{"formula": "C3 N1 Se4 Y8", "sg": "R-3m", "case": "Cl_{Se} center (site 1 of 2), 1 out of 8", "xc": "r²SCAN", "substitution energy [eV]": 0.14}
{"formula": "Ag1 Ca1 H6 Rh1", "sg": "F-43m", "case": "Mn_{Rh} center, 1 out of 4", "xc": "GGA-PBEsol", "substitution energy [eV]": 2.24}